First-principles data

DFT-r2SCAN run on monoclinic CsTe₃I (space group C2) finished: energy of formation = -0.70 eV/atom
DFT-r2SCAN run on monoclinic Mn₄As₃ (space group C2/m) finished: energy of formation = -0.41 eV/atom
DFT-r2SCAN run on rhombohedral scandium sesquiselenide (space group R3̄c) finished: energy of formation = -1.92 eV/atom
r2SCAN+U run on rhombohedral NiHf(BO₃)₂ (space group R3̄) finished: energy of formation = -2.76 eV/atom
DFT-HSE06 run on Ba3Ta4TcO15 (space group P4/mbm) finished: energy of formation = -2.91 eV/atom
r2SCAN+rVV10 run on monoclinic CBi₂ (space group P2) finished: energy of formation = 0.02 eV/atom
DFT-r2SCAN run on orthorhombic MnGeS₃ (space group C222₁) finished: energy of formation = -0.68 eV/atom
r2SCAN+rVV10 run on Co2PtS3 (space group P-3m1) finished: energy of formation = -0.39 eV/atom